DFT results

| Formula | Symmetry | Functional | Remark | Energy of mixing ΔE_mix (reference states: Pb2CGe and Sn2CGe, both in space group R3m) [meV atom⁻¹] |
|---|---|---|---|---|
| PbSnCGe | R3m, no. 160 | DFT-PBEsol | doubtful: the cell and its end members may not have kept one structure | -104.3 |
| SnPb3C2Ge2 | R3m | PET-MAD-S 1.6 (machine-learned potential) | doubtful: the cell and its end members may not have kept one structure | 40.14 |